First-principles data

At the r²SCAN+rVV10 level, Pb2Sn2S3Te [Amm2, orthorhombic] shows a theoretical band gap of 0.34 eV.
According to MACE-MPA-0 (machine-learned potential), the (10-11) surface of intermetallic Pd2AuBi4 [R-3m, rhombohedral] (d_slab = 3.9 Å) has a surface energy σ of 0.35 J m⁻².